HSE06 hybrid DFT run on CsKUBr6 (cesium potassium uranium bromide) [F-43m] (remark: doubtful: it includes the strain energy of another functional's geometry) finished: enthalpy of formation = -1.8 eV/atom